Simulation summary

r²SCAN ΔSCF on r²SCAN+rVV10 geometries gives a surface Al atom (bonded to 6 Ni and 2 Al, and to O of the adsorbate; 0.2 Å above the adsorbate-free surface's top heavy atom) beside intact adsorbed MeOH on clean NiAl(110) (coverage 1.08 × 10¹⁴ cm⁻²) (remark: its lab check passed, but had no case like this; its calibration, in a metal, may not carry over) an Al 2p3/2 binding energy (referenced to the Fermi level, calibrated to one measured line) of 72.84 eV.